Calculated properties

Calculations on the reaction Y(tfac)2* + Htfac(g) → Y(tfac)3* + H* (on O) (tfac = trifluoroacetylacetonate) at a top Y atom (originally bonded to 5 O) on pristine bixbyite Y2O3(111) surface (1.94 nm² cell) with ωB97M-V//r²SCAN+rVV10 (remark: not checked against measurements; a state may be metastable) yield a ligand-uptake reaction energy of -2.44 eV.
With HSE06-D3(BJ)//r²SCAN+rVV10 with a CCSD(T) cluster correction, we obtain for the etch step (*N)2(*NH)Si(OH) + HF(g) + NH3(g) → (*N)(*NH)SiF(OH) + *NH + NH3(g) (HF breaking the Si-N back bond (to *N), with NH3 as the proton's relay) on β-Si3N4(0001) surface with 6.0 OH groups and 6.0 NH groups per nm² (1.50 nm² cell) (remark: r2SCAN+rVV10 missed its lab check on barriers; a higher saddle may lie on the way; the saddle covers only a later part of the step; the saddle covers only part of the step; the surface is metastable, as it has a lower form) a backward barrier from the surface-bound products of 0.58 eV.
With HSE06 ΔSCF on r²SCAN+rVV10 geometries, we obtain for an N atom (in C16H41HfN4; bonded to H, 2 C and Hf) of reacted Hf(NEt2)4 (turned into C16H41HfN4 (with H from the slab, on O)) on amorphous Al2O3 with 7.2 OH groups/nm² (coverage 0.45 per nm²) (remark: not checked against measurements; one small patch, and a learned potential made the glass; the surface is metastable, as it has a lower form; other products may be lower) a N 1s BE shift from N bonded to 2 C and Hf in gas-phase TDEAH precursor of 1.69 eV.
With DD-PBE0 on r²SCAN+rVV10 geometries, we obtain for a (111) superlattice of perovskite BaTiO3 and BaZrO3 (3 and 1 cation planes in turn, stress-free, space group Cm) (remark: not checked against measurements; functionals give different space groups) a calculated VBM–CBM gap of 3.76 eV.
Calculations on nitrogen on the oxygen site with added fluorine near the interface of a-HfO2 on a-In2O3 (5.5 Å into the amorphous In2O3 from interface 1) with HSE (remark: one site in one model; shallow levels aren't counted; includes a wider rearrangement of the stack; its depth differs with its charge) yield a lowest-formation-energy charge state with the Fermi level at the valence band edge of amorphous In2O3 of 6 e and a charge state of lowest formation energy at the conduction band minimum of amorphous In2O3 of 4 e.
Calculations on the band of the bend of OH bonded to Al (the higher in wavenumber of 2 such; one mode per cell) at the reacting site before the step Al-O-H* + Hf(NMe2)4 → Al-O-Hf(NMe2)3* + HNMe2 (earlier: AlMe3 monomer binds at O-H and loses Me as CH4, then H2O replaces the grafted group's Me with OH, releasing CH4 (twice)) on α-cristobalite SiO2(101) with a single-silanol density of 4.9 nm⁻² (1.6 nm² cell) with r²SCAN+rVV10 (remark: such values missed their lab check in r2SCAN+rVV10; less sure, as it couples to atoms that were held) yield a band position (harmonic approximation) of 703 cm^-1.
Calculations on the recoil ejection of Hf(OH) from the surface of amorphous HfO2 with 6.7 OH per nm² (kick along the outward normal to the group Hf(OH) as a whole, which has 6 Hf-O bonds to the surface and whose Hf lies 2.22 Å below the highest atom, 1.19 nm² cell at 0 K, one trajectory after a recoil of 14.71 eV, the departing fragment being the kicked atoms with any ligands that hung on them, less any that have broken away) with r²SCAN molecular dynamics (remark: may be off, as the trajectory didn't conserve energy well; a learned potential made the glass) yield an E_kin,n of the outgoing fragment at 146.52 fs of 1.79 eV, an E_kin,n of the outgoing fragment at 181.93 fs of 2.36 eV, an E_kin,n of the outgoing fragment at 214.24 fs of 2.40 eV and an E_kin,n of the outgoing fragment at 248.78 fs of 2.26 eV.
Calculations on one Cs atom on free-standing monolayer 1T-ZrS2 with one S vacancy in the upper face with RPBE on r²SCAN+rVV10 geometries (remark: the same calculation in r2SCAN+rVV10 missed its lab check) yield a transition-state energy relative to the isolated atom, for passage through the sheet of 2.83 eV and a transition-state energy of through-layer migration, adatom on the pristine layer as reference of 5.50 eV.